W (110), bare, reaction PC8H19O3* → C8H18 + PHO3* at a full inhibitor layer of octylphosphonic acid (bound by OctPO3H2 → PC8H18O3* + ½ H2; 5.4 per nm²), 1.48 nm² supercell | transition-state theory on r2SCAN+rVV10 (remark: this method missed its lab check on layers' densities and losses; faster ways of decomposing weren't searched; other bonds change too; the products may lie far above their lowest places; with estimated vibrations) | log10 of the net rate per site in s⁻¹, ignoring competing reactions (150 °C): -9.2 | log10 of the net rate per site in s⁻¹, ignoring competing reactions (250 °C): -4.8 | log10 of the net rate per site in s⁻¹, ignoring competing reactions (350 °C): -1.9 | log10 of the net rate per site in s⁻¹, ignoring competing reactions (450 °C): 0.2